Computed values

We ran Boltzmann equation in r²SCAN on La₂O₇Pt₂ (Fd3̄m) (temperature: 300) and found that its directionally averaged lattice contribution to the thermal conductivity at room temperature (DFT, r2SCAN) is 12.4 W m⁻¹ K⁻¹, its minimum over directions of the lattice thermal conductivity κl at room temperature from r2SCAN Boltzmann transport is 12.39 W m⁻¹ K⁻¹, its ratio of maximum to minimum directional lattice thermal conductivity at room temperature from the Boltzmann transport equation with the r2SCAN functional is 1.00, its average relative linewidth ⟨Γ/ω⟩ at room temperature from the r2SCAN phonon Boltzmann equation is 1.60 % and its wave-like tunneling fraction of the lattice thermal conductivity at room temperature from the Boltzmann transport equation with r2SCAN is 3.00 %.
We ran Meep, on r²SCAN with the gap of HSE06 on AgBrCl₂Tl₂ (Pnma) and found that its 193 nm extinction ratio as a wire-grid polarizer is 36.0 dB and its wire-grid transmittance T at λ = 193 nm is 24 %.
When InGa2N3 (Cc) is calculated with DFT-HSE06, the theoretical Eg^dir is 1.96 eV and the theoretical Eg (with SOC) is 1.95 eV.
We ran full matrix elements in PBEsol, on HSE06's bands on Au₂BrRb₃ (I4/mmm) and found that its full-matrix-element hole mobility is 6 cm2/V·s.
When F₂O₆S₂Se₄ (P1̄) is calculated with HSE06+D3, the V/N is 17.0 Å^3/atom.
When ordered Hf₀.₂₅Ti₀.₇₅N (Pm3̄m) is calculated with r²SCAN, from the Fermi surface, the average Drude plasma frequency is 7.35 eV.
We ran DFT-r2SCAN on Al₃C₇Hf₄Ti (P3m1) and found that its E_form is -0.76 eV/atom.
We ran DFT-HSE06 on Cs₃CuSiTe₄ (P2₁2₁2₁) and found that its E_form is -0.79 eV/atom.